3C-SiC (F-43m), W_Si center, lowest-energy configuration for each charge state | HSE06 (remark: not checked against measurements) | (0/+) thermodynamic transition level above the valence band edge: 1.76 eV | d(ET − EV)/dp, +1/0 level: 9 meV/GPa | pressure coefficient of EC − ε(+1/0): -12 meV/GPa [experimental value: SiC (4H, P63mc): defect level below the conduction band 1.45 eV (for W, deep donor (+/0), approximate optical photoionization threshold, photo-induced absorption threshold)]
zinc-blende SiGe (F-43m), interstitial F, an ordered alloy, in its lowest form at each charge | HSE06 (remark: the same atoms are lower as another defect; not checked against measurements) | (-/+) thermodynamic transition level above the valence band edge: 0.39 eV | d(ET − EV)/dp, +1/-1 level: -32 meV/GPa | pressure coefficient of EC − ε(+1/-1): 14 meV/GPa
α-quartz SiO2, Zn_Si center, total magnetization (μB): 0 for q = 0, 1 for q = -1 | HISS (remark: this method missed its lab check) | (-/0) thermodynamic transition level above the valence band edge: 2.95 eV | (-/0) thermodynamic transition level below the conduction band edge: 6.02 eV
zinc-blende InAs (F-43m), interstitial H | r²SCAN+rVV10 with HSE06 band edges + a hydrogenic model with r²SCAN's band mass (remark: spin-orbit coupling matters here, and is left out; this method missed its lab check) | (0/+) thermodynamic transition level above the valence band edge: 0.42 eV | (0/+) thermodynamic transition level below the conduction band edge: 0.00 eV
bixbyite Dy2O3, Cl_i center | HSE06 (remark: a lower state may be missing; the guest may have taken a host atom's site; a charge may not be stable; the host's gap may be too narrow; this method missed its lab check; 4f levels left out) | (0/+) thermodynamic transition level above the valence band edge: 1.51 eV | (0/+) thermodynamic transition level below the conduction band edge: 3.96 eV | (-/0) thermodynamic transition level above the valence band edge: 1.51 eV | (-/0) thermodynamic transition level below the conduction band edge: 3.96 eV
wurtzite ZnO (P63mc), vacancy of Zn next to interstitial H, in its lowest form at each charge | DD-r²SCAN (remark: not checked against measurements) | (-/0) thermodynamic transition level above the valence band edge: 1.16 eV | d(ET − EV)/dp, 0/-1 level: -16 meV/GPa | pressure coefficient of EC − ε(0/-1): 31 meV/GPa
monoclinic HfO2, Br_O center, lowest-energy configuration for each charge state | r2SCAN (remark: not checked against measurements) | (0/+) thermodynamic transition level above the valence band edge: 4.40 eV | d(ET − EV)/dp, +1/0 level: 17 meV/GPa | pressure coefficient of EC − ε(+1/0): -11 meV/GPa
beta-Ga2O3, Co_i center | HSE06 (remark: a lower state may be missing; less sure for a partly filled d or f shell; the host's gap may be too narrow; this method missed its lab check) | (2+/3+) thermodynamic transition level above the valence band edge: 1.18 eV | (2+/3+) thermodynamic transition level below the conduction band edge: 3.04 eV | (+/2+) thermodynamic transition level above the valence band edge: 3.13 eV | (+/2+) thermodynamic transition level below the conduction band edge: 1.10 eV
HfSiO4 (I41/amd), vacancy of Hf, net spin 2 μB at charge +2 and 1 μB at charge +1, in a metastable form at charge +1 | HSE06 | (+/2+) thermodynamic transition level above the valence band edge: 0.75 eV | (+/2+) thermodynamic transition level below the conduction band edge: 6.49 eV
A-La2O3, Ti_La center | G0W0 from r²SCAN + r²SCAN relaxation energies (remark: less sure for a partly filled d or f shell; r2SCAN misplaces the host's 4f levels; the host's gap may be too narrow; not converged with the cell's size; not checked against measurements) | (0/+) thermodynamic transition level above the valence band edge: 4.55 eV
Rh interstitial in a-Si3N4, most stable site in each amorphous cell, cell-averaged | DD-PBE0 on r²SCAN geometries (remark: not checked against measurements; a learned potential made the glass; the guest binds to a flaw of the glass in some cells; charge or spin leaves the guest in some cells; an electronic state is unsure) | (2+/3+) thermodynamic transition level above the valence band edge: 0.77 eV
Hf1 O4 Zr1 (P-1), Li_i center, alloy with an ordered atomic arrangement | r²SCAN with HSE06 band edges + a polaron self-interaction correction (remark: a lower state may be missing; the host's gap may be too narrow) | (0/+) thermodynamic transition level above the valence band edge: 4.88 eV | (0/+) thermodynamic transition level below the conduction band edge: 0.50 eV
rhombohedral YOF (R-3m), interstitial Mo | r²SCAN with HSE06 band edges (remark: a lower state may be missing; less sure for a partly filled d or f shell; an unsure finite-size correction; the carriers may be the host's own; a charge may not be stable; the host's gap may be too narrow) | (4+/5+) thermodynamic transition level above the valence band edge: 0.89 eV | (4+/5+) thermodynamic transition level below the conduction band edge: 5.75 eV
YAG (Y3Al5O12), As_O center | r²SCAN with HSE06 band edges (remark: an unsure finite-size correction; the host's gap may be too narrow; this method missed its lab check) | (+/3+) thermodynamic transition level above the valence band edge: 2.97 eV | (+/3+) thermodynamic transition level below the conduction band edge: 3.28 eV
a vacancy of Mo in free-standing monolayer MoS2 (2H) under 2% biaxial tension | r²SCAN+rVV10 (remark: such values missed their lab check) | (0/+) thermodynamic transition level above the valence band edge: -0.32 eV | (0/+) thermodynamic transition level below the conduction band edge: 1.61 eV | Fermi-level position of the +1/0 charge-state transition, with the vacuum level as zero: -6.33 eV | (-/0) thermodynamic transition level above the valence band edge: 0.66 eV | (-/0) thermodynamic transition level below the conduction band edge: 0.63 eV | Fermi-level position of the 0/-1 charge-state transition, with the vacuum level as zero: -5.35 eV
alpha-Ge, Ba_Ge center | HSE06 (remark: an unsure finite-size correction; not converged with the cell's size; spin-orbit coupling matters here, and is left out; a charge may not be stable; this method missed its lab check) | (-/0) thermodynamic transition level above the valence band edge: 0.36 eV | (-/0) thermodynamic transition level below the conduction band edge: 0.40 eV
rhombohedral GeTe, Ru_i center | r²SCAN+rVV10 with HSE06 band edges (remark: a lower state may be missing; spin-orbit coupling matters here, and is left out; less sure for a partly filled d or f shell; a charge may not be stable; this method missed its lab check) | (-/0) thermodynamic transition level above the valence band edge: 0.40 eV | (-/0) thermodynamic transition level below the conduction band edge: 0.32 eV | (2-/-) thermodynamic transition level above the valence band edge: 0.50 eV | (2-/-) thermodynamic transition level below the conduction band edge: 0.22 eV
bixbyite In2O3 (Ia-3), Au_In center, lowest-energy configuration for each charge state | DD-r²SCAN (remark: its two charges lie on unlike sites or axes; not checked against measurements) | (0/2+) thermodynamic transition level above the valence band edge: 1.77 eV | d(ET − EV)/dp, +2/0 level: 15 meV/GPa | pressure coefficient of EC − ε(+2/0): 21 meV/GPa
Nb_W defect in freestanding single-layer 2H-WS2 at −2% biaxial strain | dielectric-dependent range-separated hybrid r²SCAN (remark: depends on the cell's size; such values missed their lab check) | (-/0) thermodynamic transition level above the valence band edge: 0.90 eV | (-/0) thermodynamic transition level below the conduction band edge: 2.22 eV | Fermi-level position of the 0/-1 charge-state transition, with the vacuum level as zero: -5.46 eV
cubic diamond (C), Sc_C center | r²SCAN with HSE06 band edges (remark: less sure for a partly filled d or f shell; the host's gap may be too narrow; this method missed its lab check) | (0/+) thermodynamic transition level above the valence band edge: 0.91 eV | (0/+) thermodynamic transition level below the conduction band edge: 4.39 eV | (-/0) thermodynamic transition level above the valence band edge: 2.18 eV | (-/0) thermodynamic transition level below the conduction band edge: 3.12 eV
Ge4 S1 Se3 (P-1), C_i center, alloy with an ordered atomic arrangement | HSE06 (remark: a lower state may be missing; a charge may not be stable; this method missed its lab check) | (0/2+) thermodynamic transition level above the valence band edge: 0.28 eV | (0/2+) thermodynamic transition level below the conduction band edge: 1.19 eV
wurtzite AlN, Pt_Al center | r²SCAN with HSE06 band edges (remark: spin-orbit coupling matters here, and is left out; less sure for a partly filled d or f shell; the host's gap may be too narrow) | (+/2+) thermodynamic transition level above the valence band edge: 0.85 eV | (+/2+) thermodynamic transition level below the conduction band edge: 4.75 eV | (0/+) thermodynamic transition level above the valence band edge: 1.81 eV | (0/+) thermodynamic transition level below the conduction band edge: 3.79 eV | (-/0) thermodynamic transition level above the valence band edge: 3.02 eV | (-/0) thermodynamic transition level below the conduction band edge: 2.58 eV
CdI2-type HfS2, F_i center | DD-RSH-CAM (remark: a lower state may be missing; this method missed its lab check) | (-/+) thermodynamic transition level above the valence band edge: 0.76 eV | (-/+) thermodynamic transition level below the conduction band edge: 1.28 eV
diamond cubic Si (Fd-3m), Re on Si's site, net spin 2 μB at charge +1 and 1 μB at charge 0 | HSE06 | (0/+) thermodynamic transition level above the valence band edge: 0.03 eV | (0/+) thermodynamic transition level below the conduction band edge: 1.11 eV [experimental value: Si (Fd-3m): defect level below the conduction band 0.35 eV (single crystal, for Re, donor, DLTS)]